First-principles data

[DD-PBE0] O vacancy holding one H in amorphous In-Al oxide (In:Al = 2:1), mean value over the sites (remark: a learned potential made the glass; not checked against measurements): ΔEr per H, empty vacancy (charge 0) + H2(g) → filled vacancy (charge +1), Fermi level at the conduction-band minimum, negative = exothermic = 0.08 eV, ΔEr per H, empty vacancy (charge +2) + H2(g) → filled vacancy (charge +1), Fermi level at the conduction-band minimum, negative = exothermic = -0.61 eV